We ran r2SCAN on magnesium nitride chloride in R-3m, #166 and found that its B0 is 89 GPa.

When W2FeB2 in Immm, #71 is calculated with r2SCAN, the B0 is 319 GPa.

We ran r2SCAN+rVV10 on KBOS in Cc, #9 and found that its B0 is 31 GPa.

We ran r2SCAN on Sc3BN in Cmcm, #63 and found that its B0 is 125 GPa.

When Mg2CdSb2 in Cm, #8 is calculated with r2SCAN+rVV10, the B0 is 33 GPa.

We ran PBE on VOF in P213 and found that its B0 is 173 GPa.

We ran r2SCAN+rVV10 on HgTh2N2S2 in C2/m, #12 and found that its B0 is 83 GPa.

We ran PBE on Ni10Cu3Al7 in R-3m and found that its B0 is 163 GPa.

When RbNa3Pt2C4 in C2, #5 is calculated with r2SCAN+rVV10, the B0 is 46 GPa.

When PbO in P213 is calculated with r2SCAN, the B0 is 32 GPa. Experiment gives PbO (phase not stated) a bulk modulus of 23.1 GPa.

We ran r2SCAN on Li2SrCaBi2 in P-3m1, #164 and found that its B0 is 33 GPa.

We ran r2SCAN on U2Mo in Fmmm, #69 and found that its B0 is 177 GPa.

When Cs2LiIr(CN)6 in Fm-3m, #225 is calculated with r2SCAN+rVV10, the B0 is 32 GPa.

When NaNiAlO4 in P2/m, #10 is calculated with r2SCAN+rVV10, the B0 is 99 GPa.

We ran r2SCAN on VMo2P3 in P6_3/mmc, #194 and found that its B0 is 212 GPa.

When ZrMnIr2 in Fm-3m is calculated with r2SCAN, the B0 is 208 GPa.